crystal  case  theory  remark  result
amorphous InGaZnO_x (In/Ga/Zn molar ratio 1/3/2)  Zn atom (bonded to 4 O; 3.86 Å from the defect) at an O vacancy holding one H (charge +1; as H on metal; the missing O was bonded to 2 Ga and 2 Zn; nearest metals Zn at 1.7 Å, Ga at 1.9 Å, Ga at 2.3 Å, Zn at 2.4 Å and Ga at 3.4 Å)  r²SCAN  such values missed their lab check; a learned potential made the glass  C_Q(⁶⁷Zn) 36.6 MHz; quadrupolar asymmetry 0.63
amorphous In-Ga-Zn oxide (In:Ga:Zn = 5:1:6)  Zn atom (bonded to 4 O; 3.31 Å from the defect) at interstitial H (charge -1; as H on metal; nearest metals Zn at 1.7 Å, In at 1.9 Å, Zn at 2.2 Å, Zn at 3.3 Å and Zn at 3.3 Å)  r²SCAN  such values missed their lab check; a learned potential made the glass; usually not the lowest form at this charge  C_Q(⁶⁷Zn) 28.5 MHz; quadrupolar asymmetry 0.58
amorphous Ga-Zn-O with Ga:Zn = 1:5  Zn atom (bonded to 4 O; 3.60 Å from the defect) at an O vacancy holding one H (charge +1; as H on metal; the missing O was bonded to 1 Ga and 2 Zn; nearest metals Zn at 1.7 Å, Zn at 1.8 Å, Ga at 2.9 Å, Zn at 3.0 Å and Zn at 3.5 Å)  r²SCAN  such values missed their lab check; a learned potential made the glass  C_Q(⁶⁷Zn) 21.9 MHz; quadrupolar asymmetry 0.47
amorphous In-Zn-O with In:Zn = 1:5  Zn atom (bonded to 4 O; 3.93 Å from the defect) at an O vacancy (charge +2; the missing O was bonded to 2 In and 2 Zn; nearest metals Zn at 2.0 Å, In at 2.4 Å, Zn at 2.6 Å, In at 2.9 Å and Zn at 3.3 Å)  HSE06 on r²SCAN geometries  such values missed their lab check; a learned potential made the glass  C_Q(⁶⁷Zn) -18.0 MHz
amorphous In-Zn-O with In:Zn = 1:2  Zn atom (bonded to 4 O; 2.89 Å from the defect) at an O vacancy (charge 0; the missing O was bonded to 2 In and 2 Zn; nearest metals Zn at 1.5 Å, Zn at 1.6 Å, In at 2.3 Å, In at 2.6 Å and Zn at 2.9 Å)  HSE06 on r²SCAN geometries  such values missed their lab check; a learned potential made the glass  C_Q(⁶⁷Zn) -30.8 MHz
amorphous Ga-Zn-O with Ga:Zn = 1:2  Zn atom (bonded to 4 O; 3.48 Å from the defect) at an O vacancy (charge 0; the missing O was bonded to 1 Ga and 2 Zn; nearest metals Ga at 1.5 Å, Zn at 1.5 Å, Zn at 2.1 Å, Ga at 3.2 Å and Zn at 3.4 Å)  r²SCAN  such values missed their lab check; a learned potential made the glass  C_Q(⁶⁷Zn) 13.5 MHz; quadrupolar asymmetry 0.61
amorphous InGaZnO_x (In/Ga/Zn molar ratio 1/3/6)  Zn atom (bonded to 4 O; 2.82 Å from the defect) at an O vacancy (charge +2; the missing O was bonded to 4 Zn; nearest metals Zn at 2.4 Å, Zn at 2.8 Å, Zn at 3.0 Å, Zn at 3.1 Å and Ga at 3.6 Å)  HSE06 on r²SCAN geometries  such values missed their lab check; a learned potential made the glass; includes a lasting rearrangement of the glass  C_Q(⁶⁷Zn) 28.5 MHz
amorphous In-Ga-Zn oxide (In:Ga:Zn = 3:2:1)  Zn atom (bonded to 4 O at 1.90 to 2.09 Å), defect-free, quenched sample 6  r²SCAN  such values missed their lab check; a learned potential made the glass  C_Q(⁶⁷Zn) 21.9 MHz; quadrupolar asymmetry 0.36
amorphous InGaZnO_x (In/Ga/Zn molar ratio 2/1/3)  Zn atom (bonded to 4 O; 2.98 Å from the defect) at an O vacancy with one H 2.2 Å away (charge -1; as H on metal; the missing O was bonded to 1 Ga and 2 Zn; the metals nearest to the vacant site are In at 1.6 Å, In at 1.8 Å, Ga at 2.5 Å, Zn at 2.6 Å and Zn at 3.2 Å)  LAK on r²SCAN geometries  such values missed their lab check; a learned potential made the glass; the structure isn't a minimum in HSE06; metals trap two of the electrons, and in HSE06 such forms are almost never as stable as charge +1; includes a lasting rearrangement of the glass  C_Q(⁶⁷Zn) 23.7 MHz
amorphous Ga-Zn-O with Ga:Zn = 1:1  Zn atom (bonded to 4 O; 3.33 Å from the defect) at an O vacancy (charge +2; the missing O was bonded to 1 Ga and 2 Zn; nearest metals Zn at 1.9 Å, Ga at 2.4 Å, Zn at 2.4 Å, Ga at 2.7 Å and Zn at 2.8 Å)  r²SCAN  such values missed their lab check; a learned potential made the glass  C_Q(⁶⁷Zn) 17.7 MHz; quadrupolar asymmetry 0.85
amorphous In-Zn-O with In:Zn = 1:3  Zn atom (bonded to 4 O; 2.54 Å from the defect) at interstitial H (charge +1; as a hydroxyl; nearest metals Zn at 2.3 Å, Zn at 2.5 Å, In at 2.6 Å, In at 2.9 Å and Zn at 2.9 Å)  LAK on r²SCAN geometries  such values missed their lab check; a learned potential made the glass; includes a lasting rearrangement of the glass  C_Q(⁶⁷Zn) -19.2 MHz
amorphous Ga-Zn-O with Ga:Zn = 5:1  Zn atom (neighbours O at 1.86, 1.87, 2.11 and 2.42 Å; nearest metal Ga at 2.81 Å; 2.44 Å from the defect) at an O vacancy (charge +2; the missing O was bonded to 2 Ga and 1 Zn; nearest metals Ga at 1.8 Å, Zn at 2.4 Å, Ga at 2.5 Å, Ga at 3.2 Å and Ga at 3.5 Å)  r²SCAN  such values missed their lab check; a learned potential made the glass  C_Q(⁶⁷Zn) -45.8 MHz; quadrupolar asymmetry 0.84
amorphous InGaZnO_x (In/Ga/Zn molar ratio 3/1/1)  Zn atom (bonded to 5 O; 4.00 Å from the defect) at an O vacancy holding one H (charge +1; as H on metal; the missing O was bonded to 1 In and 2 Ga; nearest metals Ga at 1.9 Å, Ga at 2.2 Å, In at 2.8 Å, In at 3.4 Å and In at 3.5 Å)  r²SCAN  such values missed their lab check; a learned potential made the glass  C_Q(⁶⁷Zn) -18.0 MHz; quadrupolar asymmetry 0.26
amorphous InGaZnO_x (In/Ga/Zn molar ratio 1/1/4)  Zn atom (bonded to 4 O; 3.71 Å from the defect) at an O vacancy with one H 3.6 Å away (charge -1; as H on metal; the missing O was bonded to 2 In and 2 Zn; the metals nearest to the vacant site are In at 1.8 Å, In at 2.1 Å, Zn at 2.3 Å, Zn at 2.4 Å and In at 3.5 Å)  HSE06 on r²SCAN geometries  such values missed their lab check; a learned potential made the glass; it may ionize in a larger cell; metals trap two of the electrons, and in HSE06 such forms are almost never as stable as charge +1  C_Q(⁶⁷Zn) 27.9 MHz
amorphous InGaZnO_x (In/Ga/Zn molar ratio 1/1/2)  Zn atom (bonded to 4 O; 3.20 Å from the defect) at an O vacancy (charge +2; the missing O was bonded to 1 In, 1 Ga and 1 Zn; nearest metals In at 2.2 Å, Ga at 2.3 Å, Zn at 2.4 Å, Zn at 3.2 Å and Zn at 3.3 Å)  LAK on r²SCAN geometries  such values missed their lab check; a learned potential made the glass; the sign means little, as η is near 1  C_Q(⁶⁷Zn) 31.9 MHz
amorphous In-Ga-Zn oxide (In:Ga:Zn = 3:1:2)  Zn atom (with a share of the trapped electrons; neighbours O at 1.99, 2.01 and 2.08 Å; nearest metal In at 2.69 Å; 1.78 Å from the defect) at an O vacancy holding one H (charge -1; as H on metal; the missing O was bonded to 1 In and 2 Zn; nearest metals Zn at 1.8 Å, In at 1.9 Å, Zn at 1.9 Å, In at 3.1 Å and Ga at 3.5 Å)  r²SCAN  such values missed their lab check; a learned potential made the glass; it may ionize in a larger cell; metals trap two of the electrons, and in HSE06 such forms are almost never as stable as charge +1  C_Q(⁶⁷Zn) -12.4 MHz; quadrupolar asymmetry 0.75
amorphous In-Ga-Zn oxide (In:Ga:Zn = 2:1:2)  Zn atom (bonded to 4 O; 3.62 Å from the defect) at interstitial H (charge +1; as a hydroxyl; nearest metals Ga at 2.5 Å, Ga at 2.5 Å, Zn at 2.6 Å, In at 2.7 Å and In at 2.7 Å)  HSE06 on r²SCAN geometries  such values missed their lab check; a learned potential made the glass; includes a lasting rearrangement of the glass  C_Q(⁶⁷Zn) 25.9 MHz
amorphous InGaZnO4  Zn atom (bonded to 4 O; 3.40 Å from the defect) at interstitial H (charge +1; as a hydroxyl; nearest metals Ga at 2.6 Å, In at 2.7 Å, In at 2.7 Å, Ga at 3.0 Å and Zn at 3.4 Å)  HSE06 on r²SCAN geometries  such values missed their lab check; a learned potential made the glass; includes a lasting rearrangement of the glass  C_Q(⁶⁷Zn) 27.7 MHz
amorphous InGaZnO_x (In/Ga/Zn molar ratio 1/2/1)  Zn atom (bonded to 4 O; 2.59 Å from the defect) at interstitial H (charge -1; as a hydroxyl; nearest metals Ga at 2.4 Å, Zn at 2.6 Å, In at 3.0 Å, Ga at 3.1 Å and Ga at 3.5 Å)  HSE06 on r²SCAN geometries  such values missed their lab check; a learned potential made the glass; it may ionize in a larger cell; metals trap two of the electrons, and in HSE06 such forms are almost never as stable as charge +1  C_Q(⁶⁷Zn) -28.5 MHz